Relaxed structures from a DFT study of a free-standing (100) film of 8 cation layers cut from tetragonal (P42/nmc) ZrO2; indexed on a 3.6 × 3.6 × 5.2 Å cell, at -3% biaxial strain, bare

They can include metastable forms, forms that only their symmetry keeps from distorting, and reference structures, such as a clean host or a free molecule. Many lattices were held, and may come from another functional. Learned potentials proposed many of the starting structures, and made any amorphous part.

A film (32 O and 16 Zr atoms), relaxed in r2SCAN+rVV10:
48
Lattice="5.0477 0 0 0 6.9738 0 0 0 28.5" pbc="T T F"
O 3.29 1.878 7.008
O 1.212 5.394 7.454
O 3.633 5.276 7.651
Zr 2.459 0.16 7.81
Zr 2.453 3.525 7.809
O 1.053 1.776 7.91
Zr 5.004 5.331 9.123
O 3.824 0.313 9.335
O 3.808 3.35 9.447
O 1.307 3.788 9.56
Zr 0.243 1.818 9.712
O 1.35 6.833 9.68
O 1.696 1.885 11.14
O 4.151 5.403 11.136
Zr 2.707 0.038 11.415
Zr 2.825 3.563 11.368
O 4.147 1.65 11.582
O 1.707 5.187 11.799
O 1.364 0.278 13.107
O 3.932 3.668 13.103
Zr 0.202 5.238 13.154
O 3.847 6.814 13.42
Zr 5.014 1.802 13.494
O 1.366 3.305 13.488
O 1.101 5.422 15.019
Zr 2.502 6.926 15.01
O 3.669 1.912 15.084
O 1.104 1.473 15.398
Zr 2.268 3.489 15.35
O 3.584 5.059 15.401
O 0.764 3.538 16.706
O 3.371 0.103 16.922
Zr 4.811 1.714 17.091
Zr 4.695 5.163 17.134
O 3.368 3.324 17.368
O 0.774 6.842 17.367
O 1.123 1.894 18.826
Zr 2.23 6.908 18.792
O 1.167 4.937 18.945
O 3.713 5.376 19.058
O 3.697 1.441 19.168
Zr 2.518 3.394 19.383
O 1.421 6.95 20.596
Zr 0.015 1.593 20.694
Zr 0.021 5.202 20.695
O 3.891 3.45 20.854
O 1.264 3.332 21.052
O 4.229 6.85 21.492
